DFT results

When a neutral As monovacancy (site 1 of 3) in As4Ca2CuPt3 (space group P-4m2) (periodic cell with 30 atoms) is calculated with r2SCAN+SOC, the density of states within about 0.4 eV of the Fermi level is 0.393 states/eV per atom.
When GaPd2Y3 (space group P4/mmm) is calculated with DFT (PBEsol), the density of states within about 0.4 eV of the Fermi level is 0.607 states/eV per atom.